crystal & symmetry & method & absorption of a small sphere in water (400 to 700 nm) [μm²/μm³] & absorption of a small sphere in water (700 to 1350 nm) [μm²/μm³] \\
\hline
Mg$_2$PdAu$_6$ & C2/m, No. 12 & r2SCAN & 25 & 3.0 \\